DFT results

r²SCAN run on InTi2N MAX phase finished: states at the Fermi level per eV per atom of its element (Ti 3d) = 0.97, states at the Fermi level per eV per atom of its element (In 5s) = 0.011, states at the Fermi level per eV per atom of its element (In 5p) = 0.14, states at the Fermi level per eV per atom of its element (N 2p) = 0.037
r²SCAN shifted to the HSE06 gap run on Na2TaNbN4 (P2/m) finished: refractive index at long wavelengths = 2.84, electronic permittivity = 8.08, refractive index at 589 nm = 3.28, birefringence at long wavelengths = 0.689, birefringence at 589 nm = 1.043, onset of direct absorption at 1 per μm = 2.18 eV
r²SCAN run on La2CoSn4 (Amm2) finished: log moment slope with log volume = 2.65, hydrostatic bulk modulus = 56.6 GPa
r²SCAN run on Cu4Y2P5 (I4/mmm) finished: absorption of a small sphere in water (400 to 700 nm) = 20 μm²/μm³, absorption of a small sphere in water (700 to 1350 nm) = 6.8 μm²/μm³
r²SCAN run on Pt2Sc2Si (C2/c) finished: states at the Fermi level = 0.43 per eV per atom
r²SCAN+rVV10 run on RhRuBa2Ge2 (P-4m2) finished: bulk modulus = 30 GPa
r²SCAN run on Cu2SrSi2 (I4/mmm) finished: unscreened plasma energy of free electrons = 5.82 eV, least unscreened plasma energy over polarisations = 5.44 eV, lowest plasmon = 14.39 eV, sunlight absorbed by an opaque piece = 44 %, daylight through a 10 nm film = 43 %, width of hyperbolic range = 0.00 eV
r²SCAN run on HgAgTlF6 (P42nm) finished: states at the Fermi level = 0.078 per eV per atom
r²SCAN run on Pt5PdV2 (Pbam) finished: states at Fermi level with spin-orbit coupling = 0.89 per eV per atom
r²SCAN+rVV10 run on KCmSiS4 (P21) finished: hole mass (along b) = 0.73 m_e, hole mass (at 16° from [10−1]) = 4.4 m_e, hole mass (along [101]) = 14 m_e
r²SCAN run on CoNiS4 (P21/c) finished: plasma frequency = 1.94 eV, rms Fermi velocity = 3.65 ×10⁵ m/s, resistivity times mean free path = 51.5 ×10⁻¹⁶ Ω m², lowest plasma frequency = 1.72 eV, highest plasma frequency = 2.12 eV, resistivity times mean free path along best axis = 42.6 ×10⁻¹⁶ Ω m²
r²SCAN+U run on SnNiSbO6 (C2/c) finished: shear modulus = 70.2 GPa, Young's modulus = 181 GPa, Poisson ratio = 0.29, density = 6.34 g/cm³, hydrostatic bulk modulus = 133 GPa, universal anisotropy index = 0.68
r²SCAN+rVV10 run on IrTe2 (C2) finished: interband ε2 (0.5 eV) = 34, interband ε2 (0.75 eV) = 28, interband ε2 (1 eV) = 28, interband ε2 (1.25 eV) = 19, interband ε2 (1.5 eV) = 18, interband ε2 (2 eV) = 17
r²SCAN+rVV10 run on C22H15ClN2 (P-1) finished: computed least direct gap = 2.77 eV
r²SCAN run on Cu2ZrHf (P4/mmm) finished: permittivity at 633 nm (ε1) = -2.1, permittivity at 633 nm (ε2) = 15
r²SCAN+rVV10 run on C10H9CuN2O8 (P-1) finished: electron mass (at 10° from the normal to the bc plane) = 5.2 m_e, electron mass (at 3° from c) = 50 m_e